{"compound": "Ta2Se3 (110) surface", "space_group": "P21/m", "system": "8.9-Å-thick slab", "method": "HSE06", "remark": "doubtful: this k-mesh is coarse for a metal", "electron affinity (EA) [eV]": 3.25}
{"compound": "HgTeSe2", "space_group": "C2/m", "system": "sheet, 1 layer", "method": "MVS", "electron affinity (EA) [eV]": 3.62}
{"compound": "AgCuAl2Se4", "space_group": "I-42m", "system": "(100) surface, 14.0 Å film", "method": "r2SCAN", "electron affinity (EA) [eV]": 4.90}
{"compound": "Rb2LiCrI6", "space_group": "P-3m1", "system": "(10-10) surface, 13.6 Å film", "method": "HSE06", "electron affinity (EA) [eV]": 3.82}
{"compound": "AcSCl", "space_group": "F-43m", "system": "(110) surface, 12.3 Å film", "method": "r²SCAN+rVV10", "electron affinity (EA) [eV]": 1.53}
{"compound": "In3Al2NP4", "space_group": "Cm", "system": "(010) surface, 3.9 Å film", "method": "PBEsol", "electron affinity (EA) [eV]": 3.67}
{"compound": "CaZrNi2Sb2 (11-20) surface", "space_group": "R3m", "system": "8.7-Å-thick slab", "method": "LDA", "electron affinity (EA) [eV]": 3.81}
{"compound": "MgCdS2", "space_group": "Pmc21", "system": "(010) surface, 14.1 Å film", "method": "HISS+SOC", "electron affinity (EA) [eV]": 3.61}
{"compound": "MgY2Te4 (010) surface", "space_group": "C2/m", "system": "4.3-Å-thick slab", "method": "PBEsol", "electron affinity (EA) [eV]": 3.87}
{"compound": "Rb2NaRhF6 (110) surface", "space_group": "Fm-3m", "system": "6.0-Å-thick slab", "method": "r²SCAN+D3(BJ)", "electron affinity (EA) [eV]": 2.88}
{"compound": "Na2ThF6", "space_group": "P-31m", "system": "(11-20) surface, 5.6 Å film", "method": "PBEsol", "electron affinity (EA) [eV]": 1.88}
{"compound": "Hf2TiO6 (001) surface", "space_group": "P42/mnm", "system": "9.4-Å-thick slab", "method": "LDA", "electron affinity (EA) [eV]": 2.63}
{"compound": "Y2OBr2", "system": "isolated sheet", "method": "r²SCAN+D3(BJ)-ATM", "electron affinity (EA) [eV]": 4.17}
{"compound": "RhGaSe3", "system": "neutral Ga vacancy in a sheet, 20-atom cell", "method": "HSE06", "remark": "doubtful", "electron affinity (EA) [eV]": 5.95}
{"compound": "CsRbTlSb (010) surface", "space_group": "Imm2", "system": "12.4-Å-thick slab", "method": "PBEsol", "electron affinity (EA) [eV]": 1.71}
{"compound": "Zr3TiSe8", "space_group": "R-3m", "system": "isolated sheet, layer number N = 1", "method": "r2SCAN", "electron affinity (EA) [eV]": 5.37}
{"compound": "MgCdZnSe3", "space_group": "P63mc", "system": "(10-10) surface, 3.6 Å film", "method": "LDA", "electron affinity (EA) [eV]": 3.66}
{"compound": "In2CrTeO8 (010) surface", "space_group": "Cmmm", "system": "3.4-Å-thick slab", "method": "HSE06", "remark": "doubtful: this k-mesh is coarse for a metal", "electron affinity (EA) [eV]": 5.60}
{"compound": "RuPSe", "space_group": "P21/c", "system": "(010) surface, 11.8 Å film", "method": "r2SCAN", "electron affinity (EA) [eV]": 4.75}
{"compound": "KInTe2 (100) surface", "space_group": "I4/mcm", "system": "4.3-Å-thick slab", "method": "PBEsol+D3", "electron affinity (EA) [eV]": 3.30}
{"compound": "InB3N4 (11-20) surface", "space_group": "P3m1", "system": "5.5-Å-thick slab", "method": "r2SCAN", "remark": "doubtful: the cells may differ in a second way, such as a distortion that only some of them made, so their differences needn't come from the stated change", "electron affinity (EA) [eV]": 4.04}
{"compound": "W3Mo2S7Se3", "space_group": "Cm", "system": "isolated sheet, layer number N = 1", "method": "rVV10", "remark": "doubtful", "electron affinity (EA) [eV]": 3.89}
{"compound": "Cs2OsO2Cl4 (100) surface", "space_group": "I4/mmm", "system": "10.8-Å-thick slab", "method": "HISS", "electron affinity (EA) [eV]": 3.74}
{"compound": "Mn2SnS6", "space_group": "C2/m", "system": "isolated sheet, layer number N = 1", "method": "r²SCAN+rVV10", "electron affinity (EA) [eV]": 5.58}
{"compound": "Hg3SeTe2 (010) surface", "space_group": "Imm2", "system": "13.6-Å-thick slab", "method": "r2SCAN", "electron affinity (EA) [eV]": 4.71}
{"compound": "SrH2S2", "space_group": "P-3m1", "system": "isolated sheet, 4-layer-thick film", "method": "LDA", "electron affinity (EA) [eV]": 1.93}
{"compound": "Al4PAs3", "space_group": "P3m1", "system": "(11-20) surface, 9.9 Å film", "method": "SCAN+rVV10", "electron affinity (EA) [eV]": 3.82}
{"compound": "antifluorite dimagnesium silicide (111) surface", "system": "7.3-Å-thick slab", "method": "r²SCAN+rVV10", "electron affinity (EA) [eV]": 2.52}
{"compound": "Cs4Cl3Br (100) surface", "space_group": "I4/mmm", "system": "3.5-Å-thick slab", "method": "PBEsol+D3", "electron affinity (EA) [eV]": 1.04}
{"compound": "HgPF6Br", "system": "isolated sheet", "method": "HSE06", "remark": "doubtful", "electron affinity (EA) [eV]": 7.23}
{"compound": "Zr3S2Se3Te", "system": "isolated sheet", "method": "HSE12", "electron affinity (EA) [eV]": 4.86}
{"compound": "Cs4RuO4 (100) surface", "space_group": "I4/m", "system": "17.0-Å-thick slab", "method": "HISS", "remark": "not the ground state", "electron affinity (EA) [eV]": 0.88}